{"compound": "MnNiPdS6", "space_group": "P312", "method": "MS2", "remark": "not the ground state", "calculated band gap [eV]": 0.0}
{"compound": "Au2ZrAl", "space_group": "P4/mmm", "system": "in the unit cell of Au2AgAl", "method": "r²SCAN+D3(BJ)", "calculated band gap [eV]": 0.0}
{"compound": "BSiAsN4", "space_group": "R3", "method": "DFT-LDA", "calculated band gap [eV]": 3.8}
{"compound": "chalcopyrite silver aluminum sulfide", "method": "r²SCANh", "calculated band gap [eV]": 3.2, "measured": "band gap 3.13 eV (chalcopyrite)"}